r2SCAN+rVV10 gives B-type pentoxide-structured Nb₂O₅(100) with a Ni(111) overlayer (remark: this method failed a lab check: a work of adhesion's change between two substrates) an ideal work of separation (W_sep) of 1.21 J/m^2, a work of adhesion (limited to the metal's work of cohesion) of 1.21 J/m^2 and a wetting angle of 121 °.
r2SCAN gives ScY on a ZrO₂ substrate (remark: a learned potential made the glass; this method failed a lab check: effective work function on HfO₂) an effective work function of the metal on the dielectric of 3.65 eV.
r2SCAN with HSE06 band edges gives RhGe on InAlP2(001) (remark: this method failed a lab check: a barrier's change between two contacts on one III–V crystal; this method failed a lab check: a barrier's change between two nitrides or other such compounds on Si or Ge) a φ_Bn of 1.18 eV and a φ_Bp of 1.05 eV.
r2SCAN gives the (1 1 0) face of Ti₃GeO₈ (C222) a surface energy σ of 1.02 J/m^2.
r2SCAN+rVV10 gives tetragonal CuInSe₂(110) on cubic ZnSe(110) a separation work of 1.06 J/m^2, a shortest nearest-neighbour distance across the interface of 2.38 angstrom and an interface dipole of 0.0345 eV.
r2SCAN gives AuMg on amorphous SiO2 (remark: a learned potential made the glass) an effective work function of the metal on the dielectric of 3.53 eV, a separated-electrode WF of 3.44 eV and an unrelaxed work of adhesion of 1.19 J/m^2.
r2SCAN+rVV10 gives tetragonal TiAl(101) on cubic ScRh₃(111) a separation work of 5.00 J/m^2, a shortest nearest-neighbour distance across the interface of 2.49 angstrom and a contact potential difference (CPD) of 0.107 eV.
r2SCAN+rVV10 predicts that P63/mmc Lu(10-10) on I-42d SiO2(110) has a shortest nearest-neighbour distance across the interface of 2.14 angstrom.